First-principles data

crystal & space group & case & theory & remark & electron work function [eV] \\
\hline
CaCuBi & Pnma & (010) surface, 9.2 Å film & PBEsol & - & 3.48 \\
CaV2Ga4 & I4/mmm & (101) surface, 12.1 Å film & HSE06 & - & 4.66 \\
(001) Ti₃CN₂ surface & Cmcm & 8.5 Å thick film & PBEsol & - & 3.24 \\
NiSi₂ & - & thin film exposing the (311) face, thickness of about 15 Å, with substitution of the outermost Si by Sn & BEEF-vdW & - & 4.50 \\
(100) AgKF₃ surface & Pnma & 12.3 Å thick film & HSE06 & - & 6.53 \\
SnTi₅ & - & thin film exposing the (100) face, thickness of about 8 Å, with substitution of the outermost Ti by Zr & HSE06 & - & 4.08 \\
Sn₃TaS₄Se₄ & Pm & 2D sheet, 1-layer & LDA & - & 5.76 \\
Ti3TaIn2C2 & P3m1 & (11-20) surface, 7.8 Å film & vdW-DF3-opt1 & - & 3.78 \\
(001) Ni₂Co surface & C2/c & 12.0 Å thick film & HSE06 & - & 4.14 \\
ScZr2Zn6 & P6/mmm & (10-10) surface, 19.2 Å film & PBEsol & - & 4.39 \\
(101) Ag₄RhSc₅ surface & P4/mmm & 13.0 Å thick film & optB88-vdW & - & 3.59 \\
(100) CoMo₂B₂ surface & Immm & 7.9 Å thick film & HSE06 & doubtful: the cells may differ in a second way, such as a distortion that only some of them made, so their differences needn't come from the stated change & 4.46 \\